First-principles data

At the PBEsol level, IrNb in #63 shows a density of states within about 0.2 eV of the Fermi level of 0.723 states/eV per atom, a mean Fermi velocity of 4.012 10⁵ m/s, a Drude plasma energy (mean over directions) of 5.024 eV and a resistivity times mean free path, ρλ (mean over directions) of 10.07 10⁻¹⁶ Ω m².

At the HSE06 level, Ir2W in #63 (lattice fixed to that of WNi2) shows a density of states within about 0.2 eV of the Fermi level of 0.387 states/eV per atom.

At the r2SCAN level, AlPtSc in #189 (lattice fixed to that of ScPtGa) shows a density of states within about 0.2 eV of the Fermi level of 0.628 states/eV per atom.

At the PBEsol level, Al2CuLaZn in #119 shows a density of states within about 0.2 eV of the Fermi level of 0.442 states/eV per atom, a shear modulus (Hill average) of 15.38 GPa, a Young's modulus (Hill average) of 43.49 GPa, an elastic constant C11 of 153.2 GPa, an elastic constant C12 of 35.16 GPa and an elastic constant C13 of 64.52 GPa.

According to LDA, GaRuTi in #189 has a density of states within about 0.2 eV of the Fermi level of 0.364 states/eV per atom.

According to HISS, N2Sc3 in #166 has a density of states within about 0.2 eV of the Fermi level of 0.484 states/eV per atom.

According to MS-PBEl, ordered CaHf0.5Zr0.5Sb2 in #10 has a density of states within about 0.2 eV of the Fermi level of 0.222 states/eV per atom.

At the OFR2 level, Ba2AuCu in Amm2 (on the lattice of Ca2AuCu) shows a density of states within about 0.2 eV of the Fermi level of 0.830 states/eV per atom and a mean Fermi velocity of 4.003 10⁵ m/s.

At the AM05 level, BiSbZr2 in #160 (-1.5% uniaxial strain parallel to [0001]) shows a density of states within about 0.2 eV of the Fermi level of 0.308 states/eV per atom and a mean Fermi velocity of 2.946 10⁵ m/s.

According to optB86b-vdW, YHfPtPd in F-43m has a density of states within about 0.2 eV of the Fermi level of 0.816 states/eV per atom and a mean Fermi velocity of 4.753 10⁵ m/s.

At the BEEF-vdW level, Na5Sn2 in #166 shows a density of states within about 0.2 eV of the Fermi level of 0.274 states/eV per atom.

At the PBEsol level, CaMg6Sc in P-6m2 (on the lattice of CaMg6Y) shows a density of states within about 0.2 eV of the Fermi level of 0.818 states/eV per atom.

At the LDA level, Ir3Au in R-3m (+2% biaxial strain in the (0001) plane) shows a density of states within about 0.2 eV of the Fermi level of 0.906 states/eV per atom, a mean Fermi velocity of 5.282 10⁵ m/s, an energy relative to the unstrained cell of 22.80 meV/atom and a mean in-plane stress, positive in tension of 11.70 GPa.

According to LDA, Pt2YZn in #139 has a density of states within about 0.2 eV of the Fermi level of 0.334 states/eV per atom and a mean Fermi velocity of 6.883 10⁵ m/s.

According to r2SCAN, RuW7 in #12 has a density of states within about 0.2 eV of the Fermi level of 0.688 states/eV per atom.

According to PBEsol, HfMgPtRh in #119 has a density of states within about 0.2 eV of the Fermi level of 0.323 states/eV per atom, a mean Fermi velocity of 6.384 10⁵ m/s, a shear modulus (Hill average) of 62.53 GPa, a Young's modulus (Hill average) of 167.4 GPa, an elastic constant C11 of 228.5 GPa and an elastic constant C12 of 120.5 GPa.